Calculated properties

| compound | space group | theory | ⟨ωp⟩ [eV] |
|---|---|---|---|
| Ca1 Se4 Y1 | P4mm, No. 99 | r2SCAN, from the Fermi surface | 4.82 |
| Ti2CSb2 | R-3m | r2SCAN+rVV10, from the Fermi surface | 4.80 |
| F2 La3 Si3 | Cmcm, No. 63 | r2SCAN+rVV10, from the Fermi surface | 1.92 |
| B2 Lu1 Re1 | Pnma, No. 62 | r2SCAN, from the Fermi surface | 1.18 |
| B4 Ca1 Ir3 | P63/m, No. 176 | r2SCAN+rVV10, from the Fermi surface | 2.61 |
| Hg3 Sr1 | P63/mmc, No. 194 | r2SCAN+rVV10, from the Fermi surface | 5.19 |
| SrCaPd2N2 | Pmmm | r2SCAN+rVV10, from the Fermi surface | 4.67 |
| Co9 Ti2 W1 | R3m, No. 160 | r2SCAN, from the Fermi surface | 2.73 |
| zirconium tin carbide MAX phase | - | r2SCAN, from the Fermi surface | 4.81 |
| Nb1 Se6 Ta1 | P21/m, No. 11 | r2SCAN+rVV10, from the Fermi surface | 1.21 |
| Cs1 Rh2 S2 | I4/mmm, No. 139 | r2SCAN, from the Fermi surface | 3.65 |
| Ba1 Cu3 Te3 | P4/nmm, No. 129 | r2SCAN, from the Fermi surface | 3.53 |
| Br5 Se1 Zr2 | Amm2, No. 38 | r2SCAN, from the Fermi surface | 1.89 |
| K1 S2 Zr1 | P63/mmc, No. 194 | r2SCAN, from the Fermi surface | 3.62 |